[r²SCAN] LaAl2Si2 (P-3m1, #164): formation enthalpy = -0.46 eV per atom